Relaxed structures from a DFT study of S on Ru's site at the basal ⟨a⟩ edge dislocation in Ru (P63/mmc)

They can include metastable forms and reference structures, such as a clean host or a free molecule. Learned potentials proposed many of the starting structures, and made any amorphous part.

The defect in the dipole's cell (Ru743S), relaxed in PBEsol with the first 496 atoms held:
744
Lattice="41.8698 0 0 0.0729 25.5336 2.3305 0 0 9.3219" pbc="T T T"
Ru 9.901 5.577 0.554
Ru 4.471 1.298 0.74
Ru 15.733 1.311 0.733
Ru 7.262 1.406 0.698
Ru 10.095 1.443 0.69
Ru 12.938 1.419 0.696
Ru 4.173 5.471 0.749
Ru 16.022 5.474 0.738
Ru 7.103 5.578 0.681
Ru 13.245 5.621 0.669
Ru 35.215 0.752 0.82
Ru 37.989 0.869 0.803
Ru 40.768 1.008 0.784
Ru 1.676 1.15 0.764
Ru 18.534 1.159 0.763
Ru 29.698 4.915 0.788
Ru 32.416 4.92 0.789
Ru 26.981 4.971 0.786
Ru 35.134 4.976 0.785
Ru 24.264 5.072 0.781
Ru 37.849 5.077 0.781
Ru 21.541 5.201 0.775
Ru 40.57 5.202 0.775
Ru 1.43 5.335 0.768
Ru 18.815 5.339 0.767
Ru 8.628 3.496 1.405
Ru 11.547 3.532 1.365
Ru 0.19 3.17 1.537
Ru 20.036 3.173 1.536
Ru 2.963 3.311 1.514
Ru 17.249 3.324 1.504
Ru 5.788 3.47 1.456
Ru 14.428 3.473 1.461
Ru 31.063 7.032 1.546
Ru 25.691 7.139 1.548
Ru 28.376 7.061 1.546
Ru 33.751 7.065 1.547
Ru 36.436 7.144 1.549
Ru 36.339 11.405 1.531
Ru 38.963 11.541 1.546
Ru 38.817 15.85 1.534
Ru 31.051 2.791 1.58
Ru 33.801 2.825 1.576
Ru 36.548 2.911 1.566
Ru 22.799 3.031 1.552
Ru 39.3 3.033 1.553
Ru 23.013 7.254 1.551
Ru 39.115 7.257 1.551
Ru 20.35 7.39 1.56
Ru 41.782 7.389 1.557
Ru 2.553 7.53 1.575
Ru 17.712 7.539 1.58
Ru 5.15 7.698 1.622
Ru 15.136 7.723 1.636
Ru 41.578 11.687 1.561
Ru 2.316 11.837 1.58
Ru 17.971 11.848 1.583
Ru 4.92 11.984 1.602
Ru 15.368 11.998 1.605
Ru 7.533 12.089 1.621
Ru 10.146 12.115 1.636
Ru 12.755 12.094 1.623
Ru 41.43 16 1.55
Ru 2.19 16.139 1.56
Ru 4.835 16.262 1.568
Ru 7.493 16.35 1.574
Ru 15.468 16.273 1.569
Ru 10.153 16.38 1.577
Ru 12.812 16.356 1.575
Ru 7.663 7.888 1.708
Ru 12.62 7.874 1.74
Ru 10.159 7.818 1.769
Ru 11.422 5.6 2.842
Ru 8.68 5.588 2.918
Ru 8.665 1.425 3.028
Ru 11.523 1.447 3.008
Ru 14.332 1.374 3.049
Ru 5.598 5.536 3.048
Ru 36.601 0.806 3.144
Ru 39.378 0.937 3.123
Ru 0.287 1.079 3.105
Ru 19.927 1.083 3.104
Ru 3.072 1.224 3.084
Ru 17.135 1.235 3.081
Ru 5.876 1.366 3.051
Ru 28.34 4.937 3.118
Ru 31.057 4.91 3.119
Ru 33.775 4.941 3.117
Ru 25.622 5.018 3.114
Ru 36.492 5.023 3.114
Ru 22.904 5.135 3.109
Ru 39.209 5.138 3.109
Ru 0.062 5.268 3.103
Ru 20.179 5.269 3.102
Ru 2.804 5.402 3.094
Ru 17.424 5.408 3.087
Ru 14.637 5.551 3.055
Ru 33.728 9.185 3.083
Ru 36.386 9.271 3.089
Ru 39.031 9.393 3.096
Ru 20.483 9.535 3.108
Ru 41.662 9.532 3.106
Ru 2.405 9.682 3.123
Ru 17.877 9.694 3.126
Ru 38.906 13.695 3.076
Ru 41.514 13.845 3.095
Ru 2.259 13.991 3.11
Ru 4.883 14.128 3.126
Ru 15.413 14.139 3.127
Ru 7.516 14.218 3.138
Ru 12.781 14.225 3.141
Ru 10.149 14.255 3.145
Ru 38.666 18.003 3.083
Ru 41.309 18.143 3.099
Ru 2.106 18.274 3.105
Ru 4.784 18.389 3.108
Ru 15.529 18.399 3.109
Ru 7.47 18.469 3.11
Ru 10.157 18.503 3.111
Ru 12.845 18.476 3.11
Ru 38.25 22.219 3.148
Ru 41.029 22.362 3.119
Ru 1.918 22.499 3.104
Ru 4.67 22.621 3.091
Ru 15.664 22.633 3.09
Ru 7.418 22.709 3.08
Ru 10.166 22.745 3.076
Ru 12.916 22.717 3.08
Ru 4.992 9.849 3.151
Ru 15.295 9.866 3.158
Ru 7.577 9.971 3.202
Ru 10.145 9.992 3.228
Ru 12.716 9.982 3.209
Ru 10.095 3.496 3.707
Ru 12.965 3.523 3.729
Ru 4.374 3.387 3.818
Ru 15.847 3.402 3.819
Ru 7.219 3.535 3.766
Ru 6.004 24.78 3.836
Ru 14.339 24.794 3.835
Ru 8.776 24.852 3.818
Ru 11.563 24.857 3.816
Ru 32.426 2.8 3.909
Ru 35.174 2.863 3.902
Ru 24.178 2.965 3.89
Ru 37.924 2.969 3.89
Ru 21.42 3.101 3.875
Ru 40.679 3.101 3.876
Ru 1.574 3.241 3.858
Ru 18.645 3.248 3.851
Ru 29.719 7.038 3.877
Ru 32.407 7.041 3.877
Ru 27.032 7.095 3.877
Ru 35.094 7.098 3.878
Ru 24.351 7.192 3.88
Ru 37.776 7.198 3.88
Ru 21.679 7.32 3.885
Ru 40.451 7.322 3.884
Ru 1.236 7.458 3.894
Ru 19.028 7.463 3.896
Ru 3.858 7.61 3.922
Ru 16.419 7.627 3.931
Ru 37.652 11.47 3.869
Ru 40.271 11.614 3.884
Ru 1.012 11.762 3.901
Ru 3.618 11.914 3.922
Ru 16.671 11.926 3.925
Ru 6.225 12.043 3.942
Ru 14.065 12.057 3.946
Ru 40.121 15.926 3.873
Ru 0.873 16.07 3.886
Ru 3.511 16.205 3.895
Ru 16.792 16.215 3.895
Ru 6.163 16.311 3.901
Ru 14.141 16.321 3.902
Ru 8.823 16.374 3.906
Ru 11.482 16.376 3.906
Ru 39.795 20.197 3.889
Ru 0.649 20.329 3.881
Ru 3.369 20.455 3.876
Ru 16.955 20.466 3.876
Ru 6.086 20.557 3.871
Ru 8.803 20.618 3.868
Ru 11.521 20.618 3.868
Ru 14.239 20.567 3.871
Ru 36.747 24.236 3.919
Ru 39.541 24.381 3.892
Ru 0.451 24.524 3.873
Ru 3.228 24.663 3.855
Ru 17.116 24.674 3.852
Ru 6.408 7.809 3.983
Ru 13.884 7.835 4.021
Ru 8.841 12.116 3.961
Ru 11.449 12.112 3.962
Ru 8.9 7.882 4.086
Ru 11.399 7.853 4.086
Ru 10.269 5.571 5.209
Ru 13.051 5.58 5.301
Ru 40.768 1.008 5.445
Ru 1.677 1.151 5.426
Ru 18.533 1.158 5.423
Ru 4.471 1.296 5.399
Ru 15.732 1.314 5.398
Ru 7.263 1.408 5.362
Ru 10.099 1.441 5.35
Ru 12.938 1.415 5.354
Ru 29.699 4.918 5.45
Ru 32.417 4.917 5.449
Ru 26.981 4.971 5.446
Ru 35.133 4.976 5.447
Ru 24.264 5.072 5.442
Ru 37.85 5.078 5.442
Ru 21.542 5.2 5.436
Ru 40.57 5.203 5.437
Ru 1.424 5.335 5.429
Ru 18.805 5.34 5.428
Ru 4.2 5.466 5.408
Ru 16.055 5.485 5.403
Ru 6.974 5.611 5.356
Ru 35.058 9.222 5.416
Ru 37.711 9.328 5.423
Ru 40.349 9.462 5.431
Ru 1.101 9.605 5.444
Ru 19.177 9.613 5.447
Ru 37.604 13.618 5.395
Ru 40.21 13.77 5.416
Ru 0.951 13.918 5.433
Ru 3.57 14.062 5.449
Ru 39.986 18.074 5.423
Ru 0.77 18.21 5.434
Ru 3.444 18.335 5.437
Ru 6.126 18.435 5.439
Ru 14.188 18.442 5.44
Ru 8.813 18.493 5.441
Ru 11.502 18.498 5.441
Ru 0.54 22.431 5.442
Ru 3.295 22.563 5.428
Ru 17.041 22.574 5.428
Ru 6.044 22.671 5.416
Ru 8.793 22.734 5.408
Ru 11.54 22.739 5.406
Ru 14.29 22.681 5.415
Ru 35.215 0.753 5.481
Ru 37.99 0.869 5.463
Ru 3.703 9.761 5.466
Ru 16.585 9.782 5.469
Ru 6.28 9.925 5.505
Ru 14.003 9.938 5.516
Ru 16.725 14.076 5.45
Ru 6.198 14.183 5.463
Ru 8.833 14.246 5.474
Ru 14.098 14.19 5.466
Ru 11.465 14.251 5.474
Ru 39.644 22.291 5.46
Ru 8.864 9.995 5.552
Ru 11.425 9.997 5.553
Ru 8.654 3.524 6.037
Ru 5.778 3.46 6.131
Ru 11.563 3.492 6.06
Ru 14.411 3.491 6.104
Ru 10.173 24.868 6.145
Ru 31.052 2.791 6.241
Ru 33.8 2.825 6.238
Ru 36.549 2.911 6.227
Ru 22.8 3.03 6.213
Ru 39.301 3.033 6.214
Ru 0.189 3.17 6.199
Ru 20.034 3.174 6.195
Ru 2.968 3.313 6.171
Ru 17.253 3.323 6.17
Ru 31.063 7.032 6.207
Ru 25.691 7.139 6.209
Ru 28.375 7.061 6.207
Ru 33.75 7.065 6.208
Ru 36.436 7.144 6.209
Ru 23.013 7.254 6.212
Ru 39.115 7.258 6.212
Ru 20.35 7.39 6.219
Ru 41.782 7.389 6.219
Ru 2.556 7.528 6.234
Ru 17.717 7.541 6.242
Ru 36.338 11.404 6.192
Ru 38.963 11.541 6.207
Ru 41.578 11.687 6.222
Ru 2.316 11.837 6.241
Ru 17.971 11.849 6.244
Ru 38.818 15.85 6.194
Ru 41.43 15.999 6.211
Ru 2.19 16.139 6.221
Ru 4.835 16.262 6.229
Ru 7.493 16.349 6.235
Ru 15.468 16.273 6.23
Ru 10.152 16.38 6.238
Ru 12.812 16.356 6.235
Ru 38.414 20.13 6.224
Ru 41.158 20.264 6.215
Ru 2.01 20.394 6.209
Ru 4.727 20.509 6.204
Ru 15.597 20.52 6.204
Ru 7.445 20.594 6.2
Ru 10.162 20.626 6.198
Ru 12.879 20.6 6.2
Ru 38.146 24.308 6.234
Ru 40.931 24.453 6.213
Ru 1.84 24.595 6.194
Ru 18.507 24.604 6.193
Ru 4.617 24.726 6.174
Ru 15.727 24.736 6.174
Ru 7.388 24.823 6.159
Ru 12.949 24.831 6.153
Ru 5.148 7.696 6.282
Ru 15.139 7.734 6.302
Ru 4.92 11.984 6.263
Ru 15.369 11.998 6.266
Ru 7.533 12.088 6.28
Ru 10.145 12.115 6.297
Ru 12.755 12.094 6.286
Ru 10.139 7.82 6.431
Ru 7.669 7.877 6.381
Ru 12.633 7.89 6.387
Ru 8.727 5.606 7.514
Ru 11.46 5.591 7.553
Ru 3.073 1.223 7.745
Ru 17.135 1.237 7.741
Ru 5.872 1.363 7.715
Ru 8.673 1.441 7.674
Ru 11.529 1.432 7.689
Ru 14.325 1.382 7.705
Ru 5.578 5.539 7.727
Ru 14.614 5.551 7.693
Ru 33.728 9.184 7.744
Ru 38.906 13.695 7.737
Ru 38.669 18.001 7.742
Ru 7.418 22.709 7.742
Ru 10.167 22.744 7.737
Ru 12.915 22.716 7.74
Ru 36.601 0.808 7.803
Ru 39.378 0.937 7.785
Ru 0.286 1.079 7.766
Ru 19.926 1.083 7.765
Ru 28.34 4.937 7.779
Ru 31.057 4.91 7.78
Ru 33.775 4.941 7.779
Ru 25.622 5.018 7.775
Ru 36.492 5.023 7.775
Ru 22.904 5.135 7.77
Ru 39.209 5.138 7.77
Ru 0.06 5.268 7.764
Ru 20.178 5.269 7.763
Ru 2.807 5.401 7.752
Ru 17.427 5.41 7.752
Ru 36.386 9.271 7.75
Ru 39.031 9.393 7.757
Ru 20.483 9.535 7.768
Ru 41.662 9.532 7.768
Ru 2.405 9.682 7.783
Ru 17.878 9.694 7.788
Ru 4.992 9.846 7.812
Ru 15.296 9.871 7.82
Ru 41.515 13.844 7.756
Ru 2.259 13.991 7.771
Ru 4.883 14.127 7.786
Ru 15.413 14.14 7.789
Ru 7.516 14.219 7.8
Ru 12.781 14.225 7.801
Ru 10.149 14.255 7.806
Ru 41.309 18.143 7.761
Ru 2.105 18.275 7.767
Ru 4.785 18.389 7.769
Ru 15.53 18.399 7.77
Ru 7.469 18.47 7.771
Ru 10.158 18.503 7.772
Ru 12.845 18.476 7.771
Ru 38.255 22.221 7.804
Ru 41.028 22.362 7.781
Ru 1.919 22.499 7.765
Ru 4.671 22.622 7.751
Ru 15.664 22.633 7.752
Ru 7.572 9.978 7.861
Ru 10.147 9.992 7.889
Ru 12.711 9.979 7.872
Ru 7.233 3.523 8.403
Ru 10.09 3.501 8.373
Ru 12.978 3.547 8.415
Ru 21.419 3.101 8.536
Ru 40.678 3.101 8.538
Ru 1.576 3.241 8.517
Ru 18.647 3.249 8.515
Ru 4.365 3.387 8.488
Ru 15.836 3.402 8.469
Ru 29.719 7.039 8.538
Ru 32.407 7.04 8.538
Ru 27.032 7.094 8.539
Ru 35.094 7.1 8.539
Ru 24.351 7.193 8.541
Ru 37.776 7.197 8.541
Ru 21.679 7.32 8.545
Ru 40.451 7.322 8.545
Ru 37.652 11.469 8.53
Ru 40.271 11.614 8.545
Ru 40.12 15.926 8.534
Ru 0.873 16.071 8.547
Ru 39.789 20.197 8.549
Ru 0.649 20.33 8.542
Ru 3.37 20.455 8.537
Ru 16.956 20.466 8.537
Ru 6.086 20.557 8.532
Ru 8.803 20.615 8.529
Ru 11.521 20.622 8.529
Ru 14.238 20.566 8.532
Ru 0.45 24.524 8.534
Ru 3.229 24.663 8.515
Ru 17.116 24.675 8.513
Ru 6.003 24.781 8.498
Ru 8.778 24.85 8.479
Ru 14.338 24.793 8.495
Ru 11.565 24.858 8.479
Ru 32.425 2.8 8.572
Ru 35.175 2.863 8.563
Ru 24.178 2.964 8.551
Ru 37.923 2.969 8.551
Ru 1.237 7.458 8.554
Ru 19.03 7.463 8.559
Ru 3.858 7.607 8.583
Ru 16.42 7.631 8.595
Ru 1.012 11.762 8.562
Ru 3.618 11.912 8.583
Ru 16.671 11.928 8.587
Ru 6.224 12.047 8.604
Ru 8.841 12.112 8.62
Ru 11.449 12.118 8.625
Ru 14.064 12.053 8.607
Ru 3.511 16.204 8.556
Ru 16.792 16.216 8.557
Ru 6.163 16.312 8.562
Ru 14.141 16.32 8.564
Ru 8.823 16.373 8.567
Ru 11.483 16.377 8.567
Ru 36.747 24.234 8.578
Ru 39.541 24.382 8.554
Ru 6.411 7.811 8.66
Ru 13.888 7.837 8.66
Ru 8.905 7.877 8.739
Ru 11.405 7.865 8.753
Ru 35.058 9.221 10.077
Ru 37.71 9.328 10.084
Ru 40.349 9.461 10.092
Ru 1.102 9.605 10.105
Ru 19.177 9.613 10.107
Ru 3.701 9.763 10.126
Ru 16.581 9.779 10.133
Ru 37.604 13.62 10.057
Ru 40.21 13.77 10.077
Ru 0.951 13.918 10.094
Ru 3.57 14.063 10.11
Ru 16.725 14.075 10.112
Ru 6.198 14.181 10.124
Ru 8.833 14.248 10.134
Ru 11.465 14.249 10.136
Ru 14.098 14.192 10.126
Ru 39.985 18.074 10.086
Ru 0.77 18.21 10.094
Ru 3.444 18.335 10.098
Ru 6.126 18.434 10.101
Ru 14.188 18.444 10.101
Ru 8.813 18.495 10.102
Ru 11.502 18.497 10.102
Ru 39.642 22.291 10.123
Ru 0.54 22.431 10.102
Ru 3.295 22.563 10.089
Ru 17.041 22.575 10.089
Ru 6.044 22.671 10.077
Ru 8.793 22.735 10.068
Ru 11.541 22.739 10.069
Ru 14.289 22.68 10.076
Ru 6.283 9.923 10.167
Ru 14.004 9.938 10.177
Ru 8.863 10.001 10.21
Ru 11.424 9.991 10.218
Ru 4.617 24.724 10.837
Ru 15.725 24.739 10.833
Ru 7.392 24.823 10.816
Ru 12.953 24.833 10.817
Ru 10.167 24.869 10.807
Ru 38.411 20.131 10.888
Ru 41.159 20.264 10.876
Ru 2.01 20.394 10.87
Ru 4.728 20.509 10.865
Ru 15.597 20.52 10.865
Ru 7.445 20.593 10.861
Ru 10.162 20.626 10.859
Ru 12.88 20.6 10.861
Ru 38.145 24.309 10.896
Ru 40.932 24.453 10.874
Ru 1.84 24.595 10.855
Ru 18.506 24.604 10.854
Ru 26.885 0.742 0.822
Ru 29.658 0.673 0.837
Ru 32.443 0.688 0.837
Ru 24.105 0.861 0.804
Ru 21.322 1.007 0.785
Ru 28.475 15.486 1.447
Ru 28.437 11.295 1.515
Ru 31.073 11.275 1.511
Ru 33.705 11.316 1.517
Ru 25.804 11.384 1.532
Ru 23.183 11.528 1.548
Ru 25.943 15.62 1.513
Ru 33.622 15.567 1.453
Ru 36.214 15.695 1.502
Ru 23.357 15.842 1.538
Ru 28.305 2.818 1.577
Ru 25.556 2.904 1.566
Ru 20.574 11.69 1.565
Ru 20.747 16.007 1.554
Ru 18.116 16.15 1.562
Ru 28.494 17.65 2.886
Ru 31.029 17.705 2.851
Ru 33.523 17.659 2.949
Ru 28.461 13.42 3.033
Ru 31.068 13.417 3.014
Ru 33.682 13.449 3.033
Ru 36.056 17.841 3.035
Ru 25.494 0.798 3.141
Ru 22.713 0.934 3.125
Ru 28.408 9.175 3.083
Ru 31.07 9.152 3.079
Ru 25.752 9.255 3.089
Ru 23.107 9.384 3.097
Ru 25.844 13.515 3.059
Ru 36.297 13.553 3.053
Ru 23.246 13.682 3.077
Ru 20.645 13.848 3.097
Ru 18.035 14.002 3.113
Ru 26.021 17.755 3.118
Ru 23.496 17.988 3.093
Ru 20.874 18.147 3.108
Ru 18.212 18.285 3.109
Ru 23.973 22.211 3.149
Ru 21.193 22.362 3.125
Ru 18.421 22.507 3.106
Ru 28.275 0.705 3.164
Ru 31.05 0.671 3.168
Ru 33.834 0.713 3.158
Ru 26.837 22.033 3.217
Ru 35.446 22.077 3.182
Ru 29.672 22.04 3.252
Ru 32.587 22.011 3.264
Ru 29.782 15.543 3.745
Ru 29.757 11.277 3.843
Ru 32.387 11.29 3.842
Ru 32.34 15.538 3.76
Ru 27.206 15.574 3.804
Ru 34.928 15.615 3.811
Ru 29.68 2.797 3.911
Ru 26.93 2.857 3.903
Ru 27.12 11.346 3.852
Ru 35.022 11.354 3.854
Ru 24.49 11.453 3.873
Ru 21.877 11.61 3.888
Ru 19.272 11.77 3.904
Ru 24.62 15.737 3.866
Ru 37.511 15.775 3.85
Ru 22.041 15.922 3.882
Ru 19.427 16.078 3.891
Ru 25.178 20.055 3.919
Ru 37.023 20.064 3.907
Ru 22.422 20.197 3.897
Ru 19.683 20.338 3.885
Ru 25.496 24.217 3.919
Ru 22.69 24.377 3.897
Ru 19.902 24.528 3.872
Ru 34.242 19.932 3.954
Ru 28.291 24.121 3.963
Ru 31.131 24.092 3.961
Ru 33.961 24.129 3.951
Ru 28.252 19.952 4.062
Ru 31.005 19.962 4.091
Ru 29.761 17.721 5.145
Ru 32.275 17.647 5.22
Ru 29.768 13.42 5.345
Ru 27.307 17.672 5.31
Ru 34.78 17.738 5.324
Ru 21.32 1.008 5.446
Ru 27.079 9.21 5.415
Ru 29.738 9.159 5.411
Ru 32.399 9.161 5.411
Ru 24.428 9.321 5.424
Ru 21.793 9.459 5.432
Ru 32.374 13.419 5.354
Ru 27.149 13.467 5.375
Ru 34.993 13.495 5.374
Ru 24.546 13.604 5.402
Ru 21.947 13.767 5.421
Ru 19.341 13.926 5.437
Ru 24.809 17.907 5.396
Ru 37.352 17.924 5.396
Ru 22.198 18.075 5.438
Ru 19.548 18.218 5.439
Ru 16.872 18.346 5.44
Ru 19.803 22.437 5.445
Ru 26.883 0.739 5.482
Ru 29.66 0.679 5.499
Ru 32.445 0.686 5.497
Ru 24.106 0.865 5.466
Ru 34.019 22.007 5.544
Ru 25.38 22.136 5.499
Ru 36.85 22.146 5.496
Ru 22.583 22.287 5.473
Ru 28.272 22.022 5.592
Ru 31.156 22.042 5.597
Ru 28.499 15.532 6.09
Ru 31.059 15.539 6.08
Ru 33.63 15.567 6.111
Ru 28.304 2.818 6.238
Ru 25.557 2.903 6.228
Ru 28.44 11.304 6.172
Ru 31.072 11.278 6.17
Ru 33.705 11.317 6.178
Ru 25.805 11.389 6.192
Ru 23.183 11.534 6.21
Ru 20.574 11.691 6.226
Ru 25.923 15.655 6.176
Ru 36.219 15.691 6.165
Ru 23.346 15.84 6.21
Ru 20.741 16.003 6.217
Ru 18.114 16.15 6.225
Ru 23.809 20.125 6.245
Ru 21.048 20.269 6.222
Ru 18.32 20.403 6.211
Ru 24.089 24.302 6.239
Ru 21.294 24.454 6.215
Ru 26.593 19.992 6.251
Ru 35.631 19.996 6.263
Ru 29.715 24.088 6.306
Ru 32.562 24.114 6.285
Ru 26.891 24.166 6.266
Ru 35.35 24.171 6.265
Ru 32.619 19.946 6.371
Ru 29.869 19.929 6.476
Ru 28.656 17.669 7.437
Ru 33.546 17.648 7.616
Ru 31.062 17.708 7.562
Ru 28.41 9.174 7.743
Ru 31.068 9.154 7.74
Ru 25.75 9.26 7.75
Ru 28.464 13.426 7.691
Ru 31.071 13.416 7.678
Ru 33.685 13.447 7.694
Ru 25.855 13.537 7.72
Ru 36.298 13.553 7.715
Ru 23.254 13.686 7.744
Ru 26.137 17.814 7.714
Ru 36.06 17.838 7.703
Ru 28.271 0.701 7.822
Ru 31.055 0.668 7.832
Ru 33.83 0.714 7.821
Ru 25.497 0.796 7.81
Ru 22.715 0.933 7.786
Ru 23.109 9.386 7.759
Ru 20.648 13.849 7.76
Ru 18.036 14.003 7.775
Ru 23.531 17.994 7.764
Ru 20.884 18.148 7.768
Ru 18.213 18.284 7.771
Ru 23.984 22.215 7.82
Ru 21.189 22.364 7.786
Ru 18.423 22.507 7.768
Ru 29.71 22.012 7.943
Ru 32.597 22.036 7.902
Ru 26.788 22.079 7.85
Ru 35.441 22.067 7.854
Ru 29.78 15.538 8.404
Ru 32.345 15.531 8.427
Ru 27.122 11.334 8.51
Ru 29.756 11.292 8.498
Ru 32.388 11.289 8.504
Ru 35.023 11.356 8.515
Ru 24.495 11.467 8.53
Ru 21.879 11.612 8.548
Ru 27.229 15.566 8.483
Ru 34.927 15.618 8.476
Ru 24.661 15.763 8.527
Ru 37.514 15.773 8.513
Ru 22.056 15.925 8.541
Ru 19.685 20.336 8.547
Ru 19.902 24.529 8.535
Ru 29.678 2.798 8.57
Ru 26.931 2.854 8.563
Ru 19.272 11.77 8.566
Ru 19.433 16.079 8.552
Ru 28.045 19.944 8.569
Ru 34.128 19.963 8.621
Ru 25.205 20.067 8.586
Ru 37.049 20.061 8.567
Ru 22.423 20.197 8.557
Ru 28.296 24.118 8.618
Ru 31.137 24.098 8.627
Ru 33.961 24.131 8.614
Ru 25.489 24.229 8.589
Ru 22.69 24.377 8.555
Ru 31.335 19.964 8.74
S 27.336 18.13 9.782
Ru 29.615 17.656 9.86
Ru 32.216 17.657 9.873
Ru 29.766 13.4 10.014
Ru 32.373 13.423 10.016
Ru 27.15 13.464 10.034
Ru 34.992 13.492 10.036
Ru 34.765 17.745 9.982
Ru 27.079 9.222 10.075
Ru 29.739 9.155 10.07
Ru 32.398 9.162 10.072
Ru 24.426 9.317 10.082
Ru 21.792 9.46 10.093
Ru 24.547 13.6 10.062
Ru 21.949 13.77 10.08
Ru 19.343 13.928 10.098
Ru 24.904 17.906 10.083
Ru 37.347 17.926 10.055
Ru 22.239 18.075 10.086
Ru 19.555 18.218 10.099
Ru 16.873 18.346 10.101
Ru 22.579 22.287 10.127
Ru 19.807 22.436 10.108
Ru 28.263 21.991 10.22
Ru 34.008 22.018 10.224
Ru 25.406 22.133 10.181
Ru 36.856 22.147 10.15
Ru 31.157 22.025 10.261
Ru 31.039 15.547 10.734
Ru 35.643 19.996 10.909
Ru 23.808 20.123 10.896
Ru 21.056 20.263 10.882
Ru 18.321 20.403 10.871
Ru 26.909 24.15 10.937
Ru 29.703 24.099 10.946
Ru 35.352 24.174 10.923
Ru 24.089 24.297 10.899
Ru 21.297 24.453 10.876
Ru 26.624 19.936 10.993
Ru 32.556 24.096 10.96
Ru 29.853 19.936 11.105
Ru 32.602 19.924 11.085
